Calculated properties

| compound | symmetry | case | theory | remark | isotropic component of the boron-11 hyperfine interaction [MHz] | ¹¹B anisotropic hyperfine constant b (A∥ = a + 2b) [MHz] |
|---|---|---|---|---|---|---|
| h-BN | P63/mmc | Be on B's site next to Be on B's site, at the measured lattice, charge 0, spin 1, about C1 symmetry, nucleus: B with 3 N at 1.44 to 1.46 Å, 3.97 Å from the atom with the most spin | HSE06 hybrid DFT | in a test radical the isotropic part was over 25% off the all-electron value | -9.98 | 1.66 |